According to DD-PBE0 on HSE06 geometries, a magnesium atom occupying a silicon lattice site complexed with a phosphorus atom occupying a carbon lattice site (Mg(Si)–P(C)) in 4H-silicon carbide (4H polytype, charge 0, spin 1/2, on the quasi-cubic site of C and the quasi-cubic site of Si, about Cs symmetry, nucleus: Si with 3 C at 1.86 to 1.88 Å and 1 P at 2.15 Å, 5.21 Å from the atom with the most spin) (remark: the isotropic part lacks core polarization) has a Fermi-contact hyperfine coupling a for silicon-29 of -3.33 MHz and an anisotropic ²⁹Si hyperfine constant b (A∥ = a + 2b) of -2.20 MHz.
At the hybrid DFT (HSE06) level, a substitutional bismuth dopant (Bi(Si)) in diamond cubic silicon (Fd3̄m) (charge 0, spin 1/2, about Td symmetry, nucleus: Si with 4 Si at 2.35 to 2.36 Å, 5.78 Å from the atom with the most spin, mean of 12 alike) (remark: the cell is far too small for this state; the isotropic part lacks core polarization) shows a Fermi-contact hyperfine coupling a for silicon-29 of -19.7 MHz and an anisotropic ²⁹Si hyperfine constant b (A∥ = a + 2b) of -0.13 MHz.